Crystal  Space group  System  Theory  Remark  Result
tetragonal Al3V  I4/mmm  interstitial C next to an Al vacancy defect, vacant Al 2b site, D0_22 (TiAl3-type) lattice  r2SCAN + defect scattering theory  not checked against measurements; only the initial slope, as a whole at.% may add far less  orientationally averaged specific residual resistivity (dilute limit) 91.7 μΩ cm per at.%; residual resistivity increase per at.% of defects along [100], dilute limit 98.6 μΩ cm per at.%; residual resistivity increase per at.% of defects along [001], dilute limit 78.0 μΩ cm per at.%
SiO2/Al0.25Ga0.75N system (polar Al0.25Ga0.75N orientations)  -  N atom (bonded to 1 Si at 1.89 Å, 1 Al at 1.96 Å and 2 Ga at 1.97 Å; bonded to the added Si; 1.3 Å into the Al0.25Ga0.75N from the interface at the metal face (0001) of Al0.25Ga0.75N) at a Ga dangling bond (backed by three N) with Si in place of the Ga (charge 0; 0.5 Å into the Al0.25Ga0.75N from the interface at the metal face (0001) of Al0.25Ga0.75N) in a stack  PBEsol ΔSCF on HSE06 geometries  atoms' shifts narrowly missed their lab check; one small model of the interface  ΔEB(N 1s) relative to the same atom in the defect-free system 0.15 eV; initial-state contribution to the N 1s core-level shift relative to the same atom without the defect 0.25 eV; ΔEB^final(N 1s), screening term only, vs. the same atom without the defect -0.10 eV
amorphous SiO2 on amorphous InGaZnO4 (model 2)  -  O atom (bonded to 1 Ga at 2.05 Å, 2 Zn at 2.05 to 2.13 Å and 1 In at 2.09 Å; 2.9 Å from the defect's centre; 6.2 Å into the amorphous InGaZnO4 from the interface) at an O vacancy with added F (charge +1; 3.5 Å into the amorphous InGaZnO4 from the interface) in a stack  PBEsol ΔSCF on HSE06 geometries  atoms' shifts narrowly missed their lab check; one small model of the interface  O 1s XPS peak shift toward higher binding energy from the average position inside the amorphous InGaZnO4 before the defect is introduced 0.09 eV; initial-state (IS) core-level shift ΔEIS of O 1s, with the mean binding energy inside the defect-free amorphous InGaZnO4 taken as zero 0.31 eV; O 1s final-state shift, referenced to the mean peak position in the interior of the pristine amorphous InGaZnO4 -0.22 eV
AlN  -  Si-for-Al substitution next to a N vacancy defect, charge -3, spin 1/2, about Cs symmetry, nucleus: N with 4 Al at 1.80 to 2.17 Å, 2.97 Å from the atom with the most spin  r2SCAN on HSE06 geometries  -  ¹⁴N nuclear quadrupole coupling constant -0.39 MHz; site spin magnetisation (Voronoi-cell integration) 0.031 electrons
pristine (110) surface of rutile TiO2  -  ordered monolayer of the alcohol C12H26O (R-OH → RO* + H*, R = dodecyl, H* on a surface anion), coverage 3.49 molecules nm⁻², 2 per surface cell  rev-vdW-DF2  this kind of calculation missed its lab check; sensitive to the slab's thickness; such changes were mostly too negative; protons moved, so the layer isn't quite the equation's product  work function change upon coating (vacuum level shift, no band bending) -1.68 eV
oxidation of GeH3-H at its Ge-H bond by NH3-containing aqueous H2O2  -  +3 explicit H2O, [preassociated etchant] = 1 M, one-step oxidation  PBE0-D3(BJ)/SMD//B3LYP-D4  this method missed its lab check; the change with temperature is unreliable; B3LYP-D4 and ωB97M-V disagree, so the saddle may be misplaced; ωB97M-V's barriers for Ge and SiGe are far above those from measured etch rates  log10 of the Eyring rate constant per bond (s⁻¹) at 80 °C and 1 M preassociated etchant -8.2
gas-phase reaction Si(NH2)(OCH3)3 + NH3 → Si(NH2)2(OCH3)2 + CH3OH  -  -  r2SCAN-D4//ωB97X-D3(BJ)  the same calculation in ωB97M-V missed its lab check on activation energies  activation enthalpy at 298 K relative to the separated reactants on the singlet surface 92.3 kJ/mol
H2O2 adsorbed on Pt(111)  -  -  rev-vdW-DF2  this method missed its lab check on binding energies; some starts fell apart, so it may be short-lived  adsorption free energy in the harmonic approximation at 200 °C and 10 Pa 0.61 eV; adsorption free energy in the harmonic approximation at 300 °C and 10 Pa 0.83 eV; adsorption free energy in the harmonic approximation at 400 °C and 10 Pa 1.05 eV